{"formula": "ZrTaB3", "sg": "Cmcm", "xc": "DFT (r2SCAN)", "single-crystal elastic constant C11 [GPa]": 469, "single-crystal elastic constant C12 [GPa]": 145, "single-crystal elastic constant C13 [GPa]": 158, "single-crystal elastic constant C22 [GPa]": 588, "single-crystal elastic constant C23 [GPa]": 91.1, "single-crystal elastic constant C33 [GPa]": 571}
{"formula": "RaAlSi₄O₃N₅", "sg": "Cmc2₁", "xc": "DFT (r2SCAN)", "Bader volume averaged over Ra sites [Å³]": 29.1, "Bader volume averaged over Al sites [Å³]": 3.6, "Bader volume averaged over Si sites [Å³]": 3.1, "Bader volume averaged over O sites [Å³]": 15.9, "Bader volume averaged over N sites [Å³]": 17.6}